Calculated properties

SiBr3 (space group C2/m) by HSE06 => calculated bandgap energy 5.15 eV
KCuThS3 (space group Cmcm) by HSEsol => atomic volume 24.4 Å^3/atom
SnClF (space group R-3) by r2SCAN+rVV10 => ΔHf -1.77 eV atom⁻¹
CrSO3 (space group Pnma) by PBE => atomic volume 13.2 Å^3/atom
Li2MgTl (space group Fm-3m) by PBE => ΔHf -0.20 eV atom⁻¹
CuAlSnS4 (space group Cmcm) by HSE06 => calculated bandgap energy 0.19 eV
NiSe6I2 (space group P-1) by HSE06 => calculated lowest direct bandgap 1.56 eV
Sr3RuO6 (space group P21/c) by HSE06 => electronic band gap at the HSE06 level 1.11 eV